## inverse Heusler CoFe2Ge, aluminum dopant on a cobalt site, site fraction 1/8
PBEsol+DMFT results
largest paramagnetic-state d-shell local moment at long times: 2.457 μ_B
highest instantaneous on-site magnetic moment of the d electrons: 2.680 μ_B

## MoTiCN (P3), neutral carbon vacancy, 36-site supercell, all Δμ = 0 relative to the elemental phases
r²SCAN results
energy of formation: -0.2 eV